First-principles data

DFT-r2SCAN run on Ti₂TcFe (space group Fm-3m, no. 225) finished: atomic volume = 13.9 Å³ per atom
r2SCAN+D4 run on GeSiTe3 (space group P-1) finished: atomic volume = 35.2 Å³ per atom